[RPBE] V_O near the m-HfO₂(001)/a-SiO₂ interface, 0.6 Å into the amorphous SiO2 from interface 1, total charge 0, reaction: the O vacancy + H2 → 2 H on its cations (remark: one path at one site in one model; not checked against measurements): IS energy referenced to the separated reactants, neutral site and gas-phase H₂ = 2.19 eV, saddle-point energy relative to the neutral site and H₂ at infinite separation = 2.48 eV, energy of the final state with respect to the neutral site plus free H₂ = 0.71 eV
[DFT (r2SCAN)] amorphous InGaZnO4 of low density (4.75 g/cm³), O atom (bonded to 2 In and 1 Ga; 3.56 Å from the defect) at interstitial H (charge +1; as a hydroxyl; nearest metals Ga at 2.5 Å, Ga at 2.7 Å, In at 2.8 Å, Ga at 3.3 Å and Ga at 3.9 Å) (remark: such values missed their lab check; a learned potential made the glass; includes a lasting rearrangement of the glass): ¹⁷O quadrupolar coupling constant C_Q = 6.03 MHz, ηQ = 0.38